rev-vdW-DF2 run on the reaction CoH(PF3)4(g) + 2 SiH2Cl2(g) → CoSi2(s) + 4 PF3(g) + 1/2 H2(g) + 4 HCl(g) (remark: this method missed its lab check, putting depositions too far uphill) finished: electronic energy of reaction = 3.48 eV, free energy change of the reaction at 200 °C, 1 bar of each gas = -0.59 eV, free energy change of the reaction at 300 °C, 1 bar of each gas = -1.36 eV, free energy change of the reaction at 400 °C, 1 bar of each gas = -2.12 eV